[r2SCAN+rVV10] BiLa₂Rb₃Te₆ (C2/m): dNN(Bi–Te) = 3.17 Å, dNN(La–Te) = 3.24 Å, dNN(Rb–Te) = 3.63 Å